| Crystal | System | Theory | Remark | Energy of the molecule beside the bond before it reacts (relative to the free gas and the empty glass) [eV] |
|---|---|---|---|---|
| a-SiCN:H with 39 at.% H (modeled as Si36N22C28H54) | reaction Si-CH3 + HF → Si-F + CH4 of one molecule with one Si-CH3 bond, single site chosen for a low-energy transition state: bond length 1.86 Å, Si under attack with 2 N and 2 C neighbors, departing C with 3 H and 1 Si neighbors and angles to the bond of 110°, 111° and 112° | r2SCAN+rVV10 | not checked against measurements; the glass is a bond-switching model | -0.33 |
| organosilicate glass (SiCOH) with two methyl groups to three Si (modelled as Si27C18O45H54) | reaction Si-O + H2 → Si-H + H-O of one molecule with one Si-O bond, at one 1.64 Å bond picked for a low transition state, with the attacked Si bonded to 3 O and 1 C, and the leaving O to 2 Si at an angle of 127° to the bond | r2SCAN+rVV10 | not checked against measurements; the glass is a bond-switching model | 0.06 |